First-principles data

KRbSn2O3 (R-3m) by r²SCAN+D3(BJ) (remark: doubtful: it includes the strain energy of another functional's geometry) → energy of mixing from Rb2Sn2O3 and K2Sn2O3 in the R-3m structure 2.311 meV/atom